DFT results

| Compound | Case | Functional | Remark | Result |
|---|---|---|---|---|
| SiBr₃I(a) → SiBr₃(a) + I(a) on the Si-terminated (10-12) face of TaSi₂ | - | optB88-vdW//rev-vdW-DF2 | the same calculation in rev-vdW-DF2 missed its lab check | E_TS − E_IS, with the adsorbed reactant as initial state 0.17 eV; energy of the activated complex relative to the reactant in the gas phase -0.48 eV |
| an adlayer of cymene on Ru(10-11) | 1.59 nm² cell, cymene: p-cymene | optB88-vdW//rev-vdW-DF2 | not checked against measurements; a forced packing, past saturation | average binding energy per adsorbate at 2.5 per nm², with negative meaning bound -1.65 eV |
| breakdown of Ti(NH₂)F₂ already adsorbed on N/Ti-terminated TiN(100) into TiF₂* and NH₂* | - | r2SCAN+rVV10//rev-vdW-DF2 | the same calculation in rev-vdW-DF2 missed its lab check | E_TS − E_IS, with the adsorbed reactant as initial state 1.40 eV |
| bare Mo(110) as against amorphous SiO₂ with 4.1 × 10¹⁴ OH/cm² | initial uptake of HfCl4 after the inhibitor butylphosphonic acid (100 Pa; a layer with a one-molecule gap in each cell wherever it stays), P_prec = 10 Pa | transition-state theory on rev-vdW-DF2//r2SCAN+rVV10 (no better than guessing on published processes) | this method missed its lab check on sticking probabilities; first steps on ideal surfaces, not a film's selectivity; one patch of a glass that a learned potential made; the limits are for a further step that takes 1 s or no time; the slab has a lower form; this approach missed its lab check on selectivity; uptake on Mo(110) is rough; uptake on SiO2 may be too high | lower bound on the uptake rate on Mo(110) relative to that on SiO₂ at 150 °C, as log10 -30.8; lower bound on the uptake rate on Mo(110) relative to that on SiO₂ at 250 °C, as log10 -25.7; upper bound on log10 of the uptake-rate ratio, Mo(110) to SiO₂, at 150 °C -25.0; upper bound on log10 of the uptake-rate ratio, Mo(110) to SiO₂, at 250 °C -21.0 |
| underdense amorphous InGaZnO₄ of density 5.24 g/cm³ | Ga atom (bonded to 4 O at 1.81 to 1.89 Å), quenched sample no. 6, free of defects | r2SCAN | such values missed their lab check; a learned potential made the glass | ⁷¹Ga C_Q 13.7 MHz; quadrupole asymmetry parameter η 0.78 |
| Hf₀.₅Zr₀.₅O₂ with the monoclinic P21/c structure and dual cation substitution by Ca (6.25%) and Nb (12.5%) | unstressed, disorder represented by a single Hf₁₃Zr₁₃Nb₄Ca₂O₆₄ quasirandom cell | LDA | not checked against measurements | shortest pseudocubic lattice parameter 5.064 angstrom; intermediate pseudocubic lattice constant 5.159 angstrom; largest of the three pseudocubic cell lengths 5.217 angstrom |
| gas-phase reaction AlH2I → AlI + H2 | - | optB88-vdW//PBE0-D3(BJ) | the same calculation in ωB97M-V missed its lab check on main-group barriers | activation enthalpy ΔH‡ at 298 K, one step 266.4 kJ/mol |
| sapphire (alumina) | Ru incorporated on the Al sublattice, M_tot = 1 μ_B at q = -4, M_tot = 0 μ_B at q = -5 | r2SCAN | one charge is never the lowest (negative U); an unsure charge correction | generalized coordinate change ΔQ, charge states -4/-5 1.86 amu^½ Å; largest atomic displacement between the -4 and -5 charge states 0.22 angstrom |
| amorphous indium gallium zinc oxide with an atomic ratio of In:Ga:Zn = 10:1:1 | O atom (bonded to 3 In; 3.99 Å from the defect) at interstitial H (charge -1; as a hydroxyl; nearest metals In at 2.5 Å, In at 2.6 Å, In at 2.8 Å, In at 2.8 Å and Zn at 3.4 Å) | HSE06 on r2SCAN geometries | such values missed their lab check; a learned potential made the glass; it may ionize in a larger cell; metals trap two of the electrons, and in HSE06 such forms are almost never as stable as charge +1 | oxygen-17 quadrupolar coupling C_Q 3.87 MHz |
| a-SiO₂ (4.1 OH/nm²) | reaction [C6H4N3]* + RuO4 → [C6H4N3]O2RuO2* at a full inhibitor layer of benzotriazole (bound by benzotriazole + OH* → C6H4N3* + H2O; 2.1 per nm²), simulation cell cross-section 1.45 nm² | rev-vdW-DF2//r2SCAN+rVV10 | not checked against measurements; one patch of a glass that a learned potential made; the slab has a lower form | transition-state level, with the zero of energy at the separated reactants 0.12 eV; activation barrier from the adsorbed state 0.63 eV; reaction energy from the separated reactants to the adsorbed products -0.70 eV |
| single molybdenum atom on the clean, distorted (100) face of cubic TaN | without surface reaction | RPBE | the same calculation in r2SCAN+rVV10 missed its lab check; rests on an intact structure that is metastable against reacting with the surface; a soft, vacancy-free slab, unlike the real crystal | energy required to remove the adatom from the surface to vacuum as a free atom 2.61 eV |
| the Si-terminated fluorite CoSi2(111) / MnP-type NiSi(010) junction | listed from the bottom up, matched at 9:4 surface cells, strained by up to 2.3%, each crystal's close-packed rows turned from the last one's by 14° | r2SCAN | an idealized interface | interlayer spacing (between the lower CoSi2 and the upper NiSi) 1.84 Å; shortest Si-Si distance (between the lower CoSi2 and the upper NiSi) 2.32 Å; d_min(Si–Ni) between the lower CoSi₂ and the upper NiSi 2.21 angstrom; d_min(Co–Si) between the lower CoSi₂ and the upper NiSi 2.41 angstrom; d_min(Co–Ni) between the lower CoSi₂ and the upper NiSi 2.49 angstrom |